Simulation summary

revPBE run on Al2SiO5 (space group No. 63) (remark: doubtful: it includes the strain energy of another functional's geometry) finished: E − E(P-1) = 96.89 meV per atom
DFT-r2SCAN run on AlCu (space group No. 166) (remark: doubtful: it includes the strain energy of another functional's geometry) finished: E − E(P-1) = 114.7 meV per atom